Computed values

* hydroxylated α-Al2O3(0001) slab bearing 15.3 bridging OH per square nanometer of surface, band of the O-H stretch of weakly hydrogen-bonded OH bonded to two Al (mixed with the O-H stretch of hydrogen-bonded OH bonded to two Al; one mode per cell) at the reacting site before the step O-H* + O-MoF5* → (O)2MoF4* + HF (earlier: MoF6 binds at O-H and loses F as HF), A_cell = 1.4 nm²: rev-vdW-DF2 (remark: not checked against measurements) IIR per cell (E ⊥ surface) 32 km/mol
* β-Si3N4(0001) surface terminated with 6.0 NH2 and 6.0 NH per nm², band of the N-H stretch of NH bonded to Mo and N (mixed with the antisymmetric N-H stretch of hydrogen-bonded NH2 bonded to N; one mode per cell) at the reacting site after the step N-MoF5* + N2H4 → N-MoF4(NHNH2)* + HF (earlier: MoF6 binds at N-H and loses F as HF; one surface proton had also moved), A_cell = 1.5 nm²: r2SCAN+rVV10 (remark: not checked against measurements; the product may have lower forms) IIR per cell (E ⊥ surface) 2.9 km/mol
* AlN(10-10) slab with a single H adsorbed on every top-layer N and a single NH2 on every top-layer Al, band of the N-H stretch of NH bonded to Al and Hf (one mode per cell) at the reacting site after the step N-H* + Hf(NMe2)4 → N-Hf(NMe2)3* + HNMe2, A_cell = 0.9 nm²: r2SCAN+rVV10 (remark: not checked against measurements; noisy force constants; the product may have lower forms) IIR per cell (E ⊥ surface) 0.7 km/mol
* otherwise H-covered Si(110), band of the bend of SiH bonded to Ge and two Si (2 modes per cell) at the reacting site before the step SiH2Cl* → SiH* + HCl(g) (at two bonded surface atoms (Ge-SiH2Cl and Ge-H)), 1.3 nm² cell: r2SCAN+rVV10 (remark: not checked against measurements; this method's intensities are noisy on Si and Ge, and weak ones by twofold or more) IIR per cell (E ⊥ surface) 1.5 km/mol
* hydroxylated (-111) face of monoclinic-phase HfO2 with singly coordinated OH at 2.3 nm⁻² and bridging OH at 2.3 nm⁻², band of the antisymmetric Hf-O stretch of O bonded to three Hf (mixed with the skeletal bend at Hf bonded to Cl and six O; one mode per cell) at the reacting site after the step O-H* + HfCl4 → O-HfCl3* + HCl, A_cell = 1.3 nm²: r2SCAN+rVV10 (remark: not checked against measurements; the product may have lower forms) IIR per cell (E ⊥ surface) 86 km/mol
* SiO2(101) (α-cristobalite, 4.9 single silanols/nm²), band of the bend of OH bonded to Si (mixed with the motion of the slab's own bonds; the higher in wavenumber of 2 such; one mode per cell) at the reacting site before the step O-H* + SiH3(NiPr2) → O-SiH3* + HNiPr2, A_cell = 1.6 nm²: r2SCAN+rVV10 (remark: not checked against measurements) IIR per cell (E ⊥ surface) 6.1 km/mol
* otherwise H-covered Ge(110), band of the bend of GeH bonded to three Ge (6 modes per cell) at the reacting site after the step H2S(g) → SH* + H* (at two bonded surface atoms (bare Ge and bare Ge)), 1.4 nm² cell: rev-vdW-DF2 (remark: not checked against measurements; the product may have lower forms) IIR per cell (E ⊥ surface) 3.8 km/mol
* bare Ru(0001), band of the skeletal bend at B bonded to two F and Ru (mixed with the skeletal bend at Ru bonded to B and 9 Ru; the lower in wavenumber of 2 such; one mode per cell) at the reacting site before the step F* + BF2* → BF3 (earlier: BF3 dissociates at its bond to F), 1.0 nm² cell: rev-vdW-DF2 (remark: not checked against measurements) IIR per cell (E ⊥ surface) 0.0 km/mol
* 4H-SiC(0001), with one OH on each top Si atom, band of the Si-O stretch of OH bonded to Si (mixed with the motion of the slab's own bonds; the lower in wavenumber of 2 such; 11 modes per cell), 1.0 nm² cell: rev-vdW-DF2 (remark: not checked against measurements; an idealized termination) IIR per cell (E ⊥ surface) 0.0 km/mol
* hydroxylated bixbyite In2O3(111) slab carrying 3.4 bridge-bonded OH per nm², band of the bend of OH bonded to Hf and In (the higher in wavenumber of 2 such; one mode per cell) at the reacting site after the step O-H* + HfCl4 → O-HfCl3* + HCl, A_cell = 1.8 nm²: rev-vdW-DF2 (remark: not checked against measurements; noisy force constants; the product may have lower forms) IIR per cell (E ⊥ surface) 44 km/mol